DFT results

According to PBEsol, orthorhombic CaN₆ (space group No. 70) (ε_biax = -1.2% in the (100) plane) has an electron effective mass of 0.80 mₑ. At the HSE06+D3 level, monoclinic C₂H₉N₄O₄P (space group No. 9) (remark: doubtful) shows an electron effective mass of 2.98 mₑ.